Simulation summary

Q: What does rev-vdW-DF2 with spin-orbit coupling give for double-layer WSSe with AbA BcB stacking order and S-terminated outer surfaces (planes S, W, Se, Se, W, S) (site letters run upward, cations lowercase and anions uppercase, doped between two symmetric gate electrodes, Fermi statistics at 300 K, nuclei fixed) (remark: not checked against measurements)?
A: The fraction of carriers in layer 1 from the bottom at an electron density of 0.3×10¹³ cm⁻² is 0.58, the fraction of carriers in layer 2 from the bottom at an electron density of 0.3×10¹³ cm⁻² is 0.42, the fraction of carriers in layer 1 from the bottom at an electron density of 1×10¹³ cm⁻² is 0.57, the fraction of carriers in layer 2 from the bottom at an electron density of 1×10¹³ cm⁻² is 0.43, the fraction of carriers in layer 1 from the bottom at an electron density of 3×10¹³ cm⁻² is 0.56 and the fraction of carriers in layer 2 from the bottom at an electron density of 3×10¹³ cm⁻² is 0.44.

Task: estimate the r²SCAN+rVV10 result for an antiparallel SnSe2 homobilayer with the stacking sequence AbC AcB (site letters run upward, cations lowercase and anions uppercase, doped between two symmetric gate electrodes, Fermi statistics at 300 K, nuclei fixed) (remark: not checked against measurements).
Answer: fraction of carriers in layer 1 from the bottom at an electron density of 0.3×10¹³ cm⁻² 0.38, fraction of carriers in layer 2 from the bottom at an electron density of 0.3×10¹³ cm⁻² 0.62, fraction of carriers in layer 1 from the bottom at an electron density of 1×10¹³ cm⁻² 0.39, fraction of carriers in layer 2 from the bottom at an electron density of 1×10¹³ cm⁻² 0.61, fraction of carriers in layer 1 from the bottom at an electron density of 3×10¹³ cm⁻² 0.43 and fraction of carriers in layer 2 from the bottom at an electron density of 3×10¹³ cm⁻² 0.57